Simulation summary

compound & space group & case & method & result & experiment \\
\hline
SnGe3Si8 & P3m1 & P substituting for Si (site 4 of 8), 1 in 24 & GGA-PBE & substitutional energy 0.4 eV & - \\
WC-type NbN & P-6m2 & (11-20) surface, 4.4 Å film & GGA-PBEsol & electron work function 3.9 eV & NbN (phase not stated): work function = 3.92 eV \\